* Zn2SnO4 (P4122) with 6.25% Mo substitution for Zn (1.5×10²¹ cm⁻³), uncharged dopants in a regular array, each next to 6 oxygen atoms, r2SCAN lattice as before doping, SOC ignored: LAK on r²SCAN geometries (remark: not checked against measurements) mean position of the minority-spin Mo d resonance in the conduction band with respect to the valence band top 5.02 eV, bottom of the minority-spin Mo d level in the conduction band above the valence band edge 4.51 eV, upper edge of the minority-spin molybdenum d level in the conduction band above the valence-band maximum 5.36 eV, electron occupancy of the spin-down (minority) Mo d level in the conduction band 0.0 %, Mo site projection of the spin-minority Mo d-derived conduction-band state 66 %